Simulation summary

transition state in the aqueous cleavage of the Ta-N bond of TaO(OH)2-NHTaO(OH)2 (a cluster model of the oxidised surface of a nitride of Ta) by acid hydrolysis with H3O⁺, 3 further explicit waters, etchant at 1 mol/L, hydrolysis; at this point: Ta-N breaks by ωB97M-V/SMD//B3LYP-D4 -> Ta-N Wiberg bond order (bond to the leaving group) 0.04, intrinsic atomic orbital charge on the central Ta 2.06 e, intrinsic atomic orbital charge on the leaving N -0.93 e
the first transition state in the aqueous cleavage of the Ta-N bond of TaO(OH)2-NHTaO(OH)2 (a cluster model of the oxidised surface of a nitride of Ta) by HF with H3O⁺, 3 further explicit waters, etchant at 1 mol/L, its parts already together, a path on which the metal first binds the new group; at this point: Ta-F forms and H transfer by ωB97M-V/SMD//B3LYP-D4 -> Ta-N Wiberg bond order (bond to the leaving group) 0.48, intrinsic atomic orbital charge on the central Ta 2.03 e, intrinsic atomic orbital charge on the leaving N -0.95 e, Ta-F Wiberg bond order (forming bond) 0.04
the first intermediate in the aqueous cleavage of the Ta-N bond of TaO(OH)2-NHTaO(OH)2 (a cluster model of the oxidised surface of a nitride of Ta) by H2O2 (keeping its O-O bond), 3 further explicit waters, etchant at 1 mol/L, a path on which the metal first binds the new group; at this point: with the bond whole and a new group other than water on the metal by ωB97M-V/SMD//B3LYP-D4 -> Ta-N Wiberg bond order (bond to the leaving group) 0.40, intrinsic atomic orbital charge on the central Ta 1.89 e, intrinsic atomic orbital charge on the leaving N -0.96 e
transition state in the aqueous cleavage of the Ta-N bond of TaO(OH)2-NHTaO(OH)2 (a cluster model of the oxidised surface of a nitride of Ta) by water, 3 further explicit waters, in pure water, hydrolysis; at this point: Ta-N breaks by ωB97M-V/SMD//B3LYP-D4 -> Ta-N Wiberg bond order (bond to the leaving group) 0.04, intrinsic atomic orbital charge on the central Ta 1.94 e, intrinsic atomic orbital charge on the leaving N -0.93 e
intermediate in the aqueous cleavage of the Ta-N bond of TaO(OH)2-NHTaO(OH)2 (a cluster model of the oxidised surface of a nitride of Ta) by HO2⁻ (keeping its O-O bond), 3 further explicit waters, etchant at 1 mol/L, a path on which the metal first binds the new group; at this point: with the bond whole and a new group other than water on the metal by ωB97M-V/SMD//B3LYP-D4 -> Ta-N Wiberg bond order (bond to the leaving group) 0.41, intrinsic atomic orbital charge on the central Ta 1.96 e, intrinsic atomic orbital charge on the leaving N -0.97 e
intermediate in the aqueous cleavage of the Ta-N bond of TaO(OH)2-NHTaO(OH)2 (a cluster model of the oxidised surface of a nitride of Ta) by H3PO4, 3 further explicit waters, etchant at 1 mol/L, a path on which the metal first binds the new group; at this point: with the bond whole and a new group other than water on the metal by ωB97M-V/SMD//B3LYP-D4 -> Ta-N Wiberg bond order (bond to the leaving group) 0.53, intrinsic atomic orbital charge on the central Ta 2.04 e, intrinsic atomic orbital charge on the leaving N -0.95 e